| Crystal | Symmetry | Case | Theory | Result | experiment |
|---|---|---|---|---|---|
| Be4B6O13 | I-43m | - | r²SCAN | bulk modulus B 212 GPa | - |
| B1 O6 Sb1 Te1 | P31c | - | DD-RSH-CAM with spin-orbit coupling | calculated E_g 5.70 eV | - |
| Pt1 Re6 W1 | P-6m2 | - | r²SCAN | ΔH_f -0.02 eV/atom | - |
| Ge1 Li3 Pt4 | I4/mmm | spin-orbit: if heavy | the Boltzmann equation for a metal (r²SCAN, scaled by Ziman's formula, with PBEsol's spin-orbit correction) | phonon contribution to the resistivity at 77 K from Ziman's formula with the r2SCAN functional and any spin-orbit coupling (SOC) correction 0.79 uOhm cm | - |
| O4 S1 Si1 | P21/c | - | r²SCAN+rVV10 | mass density 2.50 g cm⁻³; energy above the convex hull of competing phases 88 meV/atom; energy of cohesion 5.16 eV/atom | - |
| La3 Os1 | R-3c | - | r²SCAN | ΔH_f -0.14 eV/atom | - |
| Rh2Te | I4/mmm | (111) surface | r²SCAN | electron work function 4.62 eV | - |
| Al2 In1 Sb3 | Cmc21 | - | full matrix elements in PBEsol, on HSE06's bands | hole mobility μ_h (full matrix elements) 840 cm²/(V s) | - |
| HfTa2MoC4 | R-3m | - | r²SCAN | shear modulus 216 GPa; elastic modulus (E) 528 GPa | - |
| MgHg2Te3 | Imm2 | - | r²SCAN | mass density 6.43 g cm⁻³; energy above the convex hull of competing phases 12 meV/atom; energy of cohesion 2.05 eV/atom | - |
| Cs2 Sn1 Te4 Zn1 | Cc | - | r²SCAN+rVV10 | largest principal value of the r2SCAN BTE lattice thermal conductivity tensor at room temperature 0.28 W/mK | - |
| Gd2 O9 Si3 | P63/mcm | - | r²SCAN | bulk modulus B 135 GPa | - |
| hexagonal zinc monoselenide (11-20) | - | - | r²SCAN | IP 6.00 eV | ZnSe (F-43m): ionisation energy 6.7 eV (approximate) |
| Ag3 Cd1 Pd4 (110) | I4/mmm | - | PBEsol | surface energy σ 1.43 J/m2 | - |
| In2 P4 Sn1 Zn1 | I-4 | temperature: 300, grain: 1000 | r²SCAN+rVV10 | c-axis phonon thermal conductivity κ_ph at room temperature (Boltzmann transport equation, r²SCAN meta-GGA) 38.63 W/mK | - |
| KPS2 | Cc | - | r²SCAN+rVV10 | ΔH_f -0.78 eV/atom | - |
| LaN | R3m | - | r²SCAN with the gap of HSE06, with independent particles | imaginary refractive index k of the film at 193 nm 1.48; optical constant n of the film at a wavelength of 193 nm 2.40 | - |
| Be1 C1 Ti1 | P63/mmc | - | r²SCAN | bulk modulus B 229 GPa | - |
| Cr1 Fe2 Li1 O8 V2 | Cm | - | r²SCAN+U | net spin moment 0.00 μ_B/atom | - |
| Ruddlesden–Popper Ba3Zr2O7 | - | - | r²SCAN | shear modulus 70 GPa; elastic modulus (E) 179 GPa | - |
| La1 O12 Sc7 | R3 | no spin | r²SCAN+U | volume per atom 11.9 Å³ per atom | - |
| ZrTi3O8 | P2 | - | r²SCANh, of the electrons alone, at long wavelengths | optical birefringence 0.185; refractive index 2.376 | - |
| Hf3 La4 O12 | R-3 | - | r²SCAN | volume per atom 13.7 Å³ per atom | - |
| In3 S2 | C2/m | - | r²SCAN | ε_∞ 9.23; frequency of the softest optical mode at the Brillouin-zone center 30 cm^-1; wavenumber of the highest vibrational mode at the Brillouin zone center with TO–LO splitting 282 cm^-1 | - |